SrMgCoF$_{6}$ [P$\bar{3}$1c, no. 163] by r2SCAN+U → gap slope with pressure -10.4 meV/GPa, calculated gap slope with log volume 0.76 eV, calculated least direct gap slope with log volume 0.78 eV, log moment slope with log volume -0.01, hydrostatic bulk modulus 73.3 GPa
scandium sesquitelluride [P$\bar{1}$, no. 2] by r2SCAN+rVV10 → gap slope with pressure -90.7 meV/GPa, calculated gap slope with log volume 3.84 eV, calculated least direct gap slope with log volume 2.48 eV, hydrostatic bulk modulus 42.3 GPa
cadmium tetraphosphide [P2$_{1}$/c, no. 14] by r2SCAN → gap slope with pressure -65.0 meV/GPa, calculated gap slope with log volume 4.16 eV, calculated least direct gap slope with log volume 4.19 eV, hydrostatic bulk modulus 64.0 GPa
strontium hafnium oxide [P4/mbm, no. 127] by r2SCAN → gap slope with pressure 9.4 meV/GPa, calculated gap slope with log volume -1.53 eV, calculated least direct gap slope with log volume 0.47 eV, hydrostatic bulk modulus 162 GPa
SmCuO2 [R-3m] by r2SCAN (remark: 4f levels left out) → gap slope with pressure 4.0 meV/GPa, calculated gap slope with log volume -0.49 eV, calculated least direct gap slope with log volume -0.36 eV, hydrostatic bulk modulus 120 GPa
C$_{10}$H$_{4}$N$_{2}$S$_{6}$ [P$\bar{1}$, no. 2] by r2SCAN+rVV10 → gap slope with pressure -64.0 meV/GPa, calculated gap slope with log volume 0.83 eV, calculated least direct gap slope with log volume 0.49 eV, hydrostatic bulk modulus 12.9 GPa
Ca$_{2}$AgScSe$_{4}$ [P2/m, no. 10] by r2SCAN → gap slope with pressure -39.8 meV/GPa, calculated gap slope with log volume 2.42 eV, calculated least direct gap slope with log volume 1.27 eV, hydrostatic bulk modulus 60.9 GPa
Ag$_{3}$V$_{4}$O$_{12}$ [P1, no. 1] by r2SCAN → gap slope with pressure -22.9 meV/GPa, calculated gap slope with log volume 1.31 eV, calculated least direct gap slope with log volume 1.44 eV, log moment slope with log volume 0.15, hydrostatic bulk modulus 57.5 GPa